{"compound": "Zr3TaC2N2", "space_group": "#166", "system": "-1% biaxial strain parallel to (0001)", "method": "PET-OMat-S (machine-learned potential)", "volume per atom [Å3/atom]": 12.0}
{"compound": "SrTe3", "space_group": "#113", "method": "GGA-PBEsol", "volume per atom [Å3/atom]": 31.1}